Simulation summary

compound  space group  system  theory  result
Ta2Mo5  C2/m, no. 12  -  r2SCAN+SOC  density of states within about 0.2 eV of the Fermi level 0.466 states/eV per atom
Ca2Sr2SiGe  P-4m2, no. 115  under an applied pressure of 1.5 GPa  LDA  volume 30.5 Å³/atom